{"compound": "Al_i in amorphous GeSe", "system": "E_F − E_VBM = E_g/2", "method": "DFT-r2SCAN", "remark": "not checked against measurements; a learned potential made the glass", "equilibrium charge state [e]": 1}
{"compound": "GaSb", "space_group": "F-43m", "system": "Cd on Ga's site at the Ga core of the 90° Shockley partial, Burgers vector 1/6⟨112⟩, line along ⟨110⟩, glide plane (111), core structure: glide set, with the double-period reconstruction, one defect per 17.3 Å of line", "method": "HSE06 on r²SCAN geometries", "remark": "not checked against measurements; an electronic state is unsure", "thermodynamically stable defect charge state at the core, midgap Fermi level [e]": -1, "thermodynamically stable defect charge state in bulk, midgap Fermi level [e]": -1}